First-principles data

r²SCAN run on melt-quenched amorphous InGaZnO₄ (quench rate 3 K/ps), In atom (neighbours O at 2.05, 2.07, 2.10 and 2.20 Å; nearest metal Ga at 2.98 Å; 2.12 Å from the defect) at an O vacancy (charge +1; the missing O was bonded to 2 In, 1 Ga and 1 Zn; nearest metals Ga at 1.6 Å, Zn at 2.0 Å, In at 2.1 Å, In at 2.5 Å and Zn at 3.3 Å) (remark: not checked against measurements; a learned potential made the glass; this method's Ga and In couplings were 30 to 70% too small in two measured radicals; the isotropic part lacks core polarization; this form is never the stable one in HSE06) finished: isotropic ¹¹⁵In hyperfine coupling = 375 MHz, principal ¹¹⁵In hyperfine value (smallest in size) = 340 MHz, principal ¹¹⁵In hyperfine value (middle in size) = 346 MHz, principal ¹¹⁵In hyperfine value (largest in size) = 440 MHz